HfAl2O5 (amorphous), reaction Al-O + H2 → Al-H + H-O of one molecule with one Al-O bond, product state at one 1.8 Å bond chosen for a low-energy transition state, attacked Al bonded to 4 O, leaving O bonded to 3 Al at 120° and 131° to that bond by r²SCAN+rVV10 (remark: a learned potential made the glass; other bonds change too) => q_Bader(attacked Al) 2.47 e, net Bader charge on the departing O -1.54 e, Bader charge on the attacking H atom of the molecule -0.67 e, q_Bader(transferred H) 0.57 e